Computed values

Within DFT-r2SCAN, an Al–C defect pair (Al(In)–C(O)) in bixbyite In2O3 (Ia-3, No. 206) (+2 charge state, on the indium site with 6 oxygen neighbors between 2.13 and 2.23 Å) (remark: such values missed their lab check, which had only other elements) is found to have an initial-state In 3d BE shift vs. pristine bulk (one atom, 3.0 Å from defect center) of 0.96 eV, an initial-state In 3d BE shift vs. pristine bulk (one atom, 3.1 Å from defect center) of 0.91 eV, an initial-state In 3d ΔBE referenced to the defect-free host (1 atom, distance to defect center 3.3 Å, algebraic minimum over 2 nonequivalent sites at that distance) of 0.90 eV, an initial-state In 3d core-level binding energy shift relative to the pristine crystal for an atom 3.3 Å from the defect center (higher value of 2 inequivalent site types at that distance) of 1.09 eV, an initial-state In 3d BE shift vs. pristine bulk (one atom, 3.5 Å from defect center) of 1.15 eV and an initial-state In 3d BE shift vs. the perfect crystal (avg. of 2 atoms, 3.8 Å from defect center) of 0.82 eV.